B2GP-PLYP-D3(BJ)//ωB97X-D3(BJ) gives the gas-phase dissociative electron attachment e⁻ + C2H5I → CH3CHI⁻ + H (parent molecule: iodoethane) (remark: not checked against measurements) a thermochemical reaction threshold ΔE(0 K) of 3.27 eV.
ωB97M-V//ωB97X-D3(BJ) predicts that the gas-phase dissociative electron attachment e⁻ + ZnCl(StBu) → Zn(StBu)⁻ + Cl (remark: not checked against measurements) has a thermochemical reaction threshold ΔE(0 K) of 2.84 eV.
PBE0-D3(BJ)//ωB97X-D3(BJ) predicts that the gas-phase DEA reaction CBrI + e⁻ → CI + Br⁻ (remark: not checked against measurements) has a thermochemical reaction threshold ΔE(0 K) of -0.48 eV.
PBE0-D3(BJ)//ωB97X-D3(BJ) gives the gas-phase dissociative ionization e⁻ + ZrCpMe3 → ZrCpMe2 + CH3⁺ + 2 e⁻ (remark: not checked against measurements) a thermochemical reaction threshold ΔE(0 K) of 12.98 eV.
r²SCAN-D4//ωB97X-D3(BJ) gives the gas-phase dissociative electron attachment e⁻ + WOF4(OMe2) → WF4(OMe2)⁻ (as loosely held pieces) + O (remark: not checked against measurements) a thermochemical reaction threshold ΔE(0 K) of 6.23 eV.
B2GP-PLYP-D3(BJ)//ωB97X-D3(BJ) predicts that the gas-phase dissociative ionization e⁻ + Ta(NMe2)3 → Ta(NMe2)2 + NMe2⁺ + 2 e⁻ (remark: not checked against measurements; a ground state's spin is unsure; the ion is taken intact, though it has a lower isomer) has a thermochemical reaction threshold ΔE(0 K) of 12.67 eV.
CCSD(T)//ωB97X-D3(BJ) predicts that the gas-phase dissociative ionization e⁻ + Si(GeH3)Cl3 → SiCl3⁺ + GeH3 + 2 e⁻ (remark: not checked against measurements) has a thermochemical reaction threshold ΔE(0 K) of 11.03 eV.
CCSD(T)//ωB97X-D3(BJ) predicts that dissociative electron ionisation of an isolated WI molecule into W⁺, neutral I and 2 outgoing electrons (remark: not checked against measurements; includes a large, rough spin-orbit shift) has a thermochemical reaction threshold ΔE(0 K) of 10.46 eV.
PBE0-D3(BJ)//ωB97X-D3(BJ) predicts that the gas-phase ion-pair formation e⁻ + Bi(NH2)3 → Bi(NH2)2⁺ + NH2⁻ + e⁻ (remark: not checked against measurements) has a thermochemical reaction threshold ΔE(0 K) of 8.46 eV.
PBE0-D3(BJ)//ωB97X-D3(BJ) predicts that the reaction SbOBr(g) + e⁻ → SbBr⁺(g) + O⁻(g) + e⁻ (remark: not checked against measurements) has a thermochemical reaction threshold ΔE(0 K) of 11.11 eV.
B2GP-PLYP-D3(BJ)//ωB97X-D3(BJ) gives the gas-phase dissociative ionization e⁻ + dmamp → (CH3)2NCH2C(O)CH3⁺ + CH3 + 2 e⁻ (parent molecule: 1-dimethylamino-2-methyl-2-propoxyl radical) (remark: not checked against measurements) a thermochemical reaction threshold ΔE(0 K) of 7.61 eV.
PBE0-D3(BJ)//ωB97X-D3(BJ) gives the gas-phase dissociative electron attachment e⁻ + MoCl5(NHMe2) → MoCl4(NHMe2)⁻ + Cl (remark: not checked against measurements) a thermochemical reaction threshold ΔE(0 K) of -0.83 eV.
r²SCAN-D4//ωB97X-D3(BJ) gives the gas-phase reaction e + TeO₂Br → TeOBr + O⁺ + 2e (remark: not checked against measurements) a thermochemical reaction threshold ΔE(0 K) of 16.35 eV.
ωB97M-V//ωB97X-D3(BJ) predicts that e + Co(NH₂) → Co+ + NH₂- + e (ion-pair production, gas phase) (remark: not checked against measurements; spin-contaminated) has a thermochemical reaction threshold ΔE(0 K) of 9.57 eV.
PBE0-D3(BJ)//ωB97X-D3(BJ) predicts that the gas-phase ion-pair formation e⁻ + BCl(NMe2)2 → B(NMe2)2⁺ + Cl⁻ + e⁻ (remark: not checked against measurements) has a thermochemical reaction threshold ΔE(0 K) of 6.63 eV.
ωB97M-V//ωB97X-D3(BJ) gives the gas-phase dissociative electron attachment e⁻ + WCl5(NHMe2) → WCl5⁻ + HNMe2 (remark: not checked against measurements) a thermochemical reaction threshold ΔE(0 K) of -2.21 eV.
CCSD(T)//ωB97X-D3(BJ) gives the gas-phase DEA reaction SiF₂(NH₂)₂ + e⁻ → SiF(NH₂)₂ + F⁻ (remark: not checked against measurements) a thermochemical reaction threshold ΔE(0 K) of 3.78 eV.
r²SCAN-D4//ωB97X-D3(BJ) predicts that the gas-phase dissociative electron attachment e⁻ + Ti(OMe)4 → Ti(OMe)3 + OCH3⁻ (remark: not checked against measurements) has a thermochemical reaction threshold ΔE(0 K) of 2.66 eV.
r²SCAN-D4//ωB97X-D3(BJ) predicts that the gas-phase dissociative electron attachment e⁻ + Ni(CO)2(CNMe) → Ni(CO)(CNMe)⁻ + CO (CNMe: methyl isocyanide) (remark: not checked against measurements; the double hybrid and the other functionals disagree) has a thermochemical reaction threshold ΔE(0 K) of 1.12 eV.
ωB97M-V//ωB97X-D3(BJ) gives the gas-phase dissociative ionization e⁻ + Si(O)Me → SiMe + O⁺ + 2 e⁻ (remark: not checked against measurements) a thermochemical reaction threshold ΔE(0 K) of 19.87 eV.
ωB97M-V//ωB97X-D3(BJ) predicts that the gas-phase dissociative electron attachment e⁻ + SbOF3 → SbF3 + O⁻ (remark: not checked against measurements; unsure, as CCSD(T) disagrees) has a thermochemical reaction threshold ΔE(0 K) of 0.30 eV.
B2GP-PLYP-D3(BJ)//ωB97X-D3(BJ) gives the gas-phase dissociative electron attachment e⁻ + ReBr5 → ReBr4⁻ + Br (remark: not checked against measurements) a thermochemical reaction threshold ΔE(0 K) of -1.01 eV.
ωB97M-V//ωB97X-D3(BJ) predicts that the gas-phase dissociative ionization e⁻ + ZnCl(acac) → Zn(acac)⁺ + Cl + 2 e⁻ (acac: acetylacetonato) (remark: not checked against measurements) has a thermochemical reaction threshold ΔE(0 K) of 11.40 eV.
B2GP-PLYP-D3(BJ)//ωB97X-D3(BJ) gives the gas-phase reaction e + YFCl₂ → YCl₂ + F⁺ + 2e (remark: not checked against measurements) a thermochemical reaction threshold ΔE(0 K) of 24.07 eV.